{"formula": "(001)-oriented tetragonal CaCdO₂ surface", "sg": "No. 141", "case": "against: water", "xc": "r²SCAN", "depth of the valence band maximum below the vacuum level in semilocal DFT [eV]": 4.36, "electron affinity (semilocal DFT) [eV]": 2.60}
{"formula": "(112̄0)-oriented rhombohedral La₃BN₄ surface", "sg": "No. 167", "case": "against: water", "xc": "r²SCAN", "depth of the valence band maximum below the vacuum level in semilocal DFT [eV]": 2.64, "electron affinity (semilocal DFT) [eV]": 1.13}